Formula & Space group & Functional & Remark & Result \\
\hline
YZnGe & P6_3/mmc, no. 194 & DFT (r2SCAN) & - & D_calc 6.24 g/cc; decomposition energy (negative if stable) -68 meV per atom; energy of cohesion 3.93 eV per atom; electronic density of states at the Fermi level N(E_F) 0.18 per eV per atom \\
Rb4Na2Zn2O5 & C2/m, no. 12 & an optimally tuned hybrid (PBE-based) & - & tuned fraction of short-range exact exchange 26.3 %; second central moment of the Wannier function used in the tuning procedure 1.43 Å² \\
ordered Ba0.5Sr0.5Cu & P6_3mc, no. 186 & DFT (r2SCAN) & - & D_calc 4.38 g/cc; decomposition energy (negative if stable) 4 meV per atom; energy of cohesion 2.96 eV per atom; electronic density of states at the Fermi level N(E_F) 0.43 per eV per atom \\
NbSe2Cl2 & C2/m & an independent-particle absorption spectrum (r²SCAN+rVV10, shifted to HSE06's gap) & - & optical birefringence at 589 nm 0.321; 589 nm refractive index 2.80; computed absorption onset relative to the band gap 0.30 eV \\
Ca3H4Br2 & I4/mmm, no. 139 & r²SCAN+rVV10 & - & DOS effective mass of electrons m_de 1.70 m_0; m*_e along the lightest axis 0.57 m_0; CB to CB+1 separation ΔE at the CBM k-point 1.88 eV; hole density-of-states effective mass 2.81 m_0; smallest principal effective mass of holes 1.27 m_0; energy separation between the highest and second-highest valence bands at the VBM k-point 1.28 eV \\
Rb3Lu2(PO4)3 & C2/c & DFT (r2SCAN) & without LO-TO splitting & ω_max(Γ) 1129 cm⁻¹ \\
SmCo2B2 & I4/mmm, no. 139 & DFT (r2SCAN) & - & volume 12.3 Å3/atom \\
Ba4Ti3GeO12 & R3m & DD-RSH-CAM with spin-orbit coupling & - & computed VBM–CBM gap 4.88 eV \\
Lu4ReTe2 & R-3m, no. 166 & r²SCAN+rVV10 & - & majority-minus-minority spin polarisation of the current 15 %; root-mean-square band velocity at E_F 4.07 10⁵ m/s; min. plasma freq. over all directions 2.51 eV; ρλ 31.9 10⁻¹⁶ Ω m²; resistivity–mean free path product along the most favorable axis 30.4 10⁻¹⁶ Ω m²; resistivity × electron MFP, worst axis 35.5 10⁻¹⁶ Ω m² \\
SrPt3Be2 & P6/mmm, no. 191 & DFT-PBEsol & - & electrical resistivity due to phonon scattering at 300 K along the least resistive direction 4.10 micro-ohm cm; ratio of the largest to the smallest principal resistivity 4.08; phonon-limited electrical resistivity at 77 K from the Ziman formula 1.41 micro-ohm cm; phonon-limited temperature coefficient of resistivity α (300 K) 0.38 % per K; Drude transport lifetime τ_tr at T = 300 K 17.5 fs; DFT-PBEsol intraband plasma frequency 5.81 eV \\
CaLaRu4Si4 & P4/mmm, no. 123 & DFT (r2SCAN) & - & volume 17.4 Å3/atom \\
ZnCN2 & R3m & DFT (r2SCAN) & - & D_calc 3.24 g/cc; decomposition energy (negative if stable) 7 meV per atom; energy of cohesion 4.81 eV per atom \\